Simulation summary

ordered Si$_{0.5}$Ge$_{0.25}$Sn$_{0.25}$ (space group Imm2, no. 44), neutral missing Ge atom, 32-atom cell, from the pure elements
functional: r2SCAN
remark: doubtful: it includes the strain energy of another functional's geometry
formation energy: 3.33 eV

ordered Cd$_{0.8}$Zn$_{0.2}$Te (space group I$\bar{4}$m2, no. 119), neutral missing Cd atom (site 2 of 2), 30-atom cell
functional: r2SCAN
remark: doubtful: the moment doesn't fit the electron count, so bands are partly filled on this k-mesh
net spin magnetization integrated over the cell: 1.187 μ_B
largest single-site spin moment (m$_{max}$): 0.140 μ_B

Ca$_3$Ni$_2$Sn$_4$ (space group C2/m, no. 12)
functional: HSE06
density of electronic states g(E) within roughly 0.2 eV on either side of the Fermi level: 0.397 states/eV per atom

ScMn$_6$GaGe$_5$ (space group P$\bar{6}$m2, no. 187), neutral Mn on the Ge site (site 3 of 4), 39-atom cell
functional: r2SCAN
density of electronic states g(E) within roughly 0.4 eV on either side of the Fermi level: 0.490 states/eV per atom
spin polarisation of the electronic states near the Fermi level: -32.18 %
net spin magnetization integrated over the cell: 44.81 μ_B
largest single-site spin moment (m$_{max}$): 3.886 μ_B

Cd7S3Se2Te2 (space group Imm2), Sb substituting for Te, 1 in 4
functional: HSE06
remark: doubtful
net spin magnetization integrated over the cell: 0.000 μ_B
largest single-site spin moment (m$_{max}$): 0.000 μ_B

Al2BP2As (space group P3m1), Sn substituting for Al (site 4 of 4), 1 in 16
functional: LDA
theoretical largest energy gap near the Fermi level: 0.569 eV
theoretical gap between the highest occupied and lowest unoccupied levels: 0.000 eV

SrAu$_3$Si$_2$ (space group P$\bar{1}$, no. 2), Sn substitutional on Si (6-fold site), 1 in 8
functional: r2SCAN+SOC
remark: doubtful: it includes the strain energy of another functional's geometry
substitution energy: -0.19 eV

Ti$_2$ZrMoTe$_8$ (space group P2/m, no. 10)
functional: r2SCAN+rVV10
remark: not the ground state
magnetic moment per atom: 0.20 μB/atom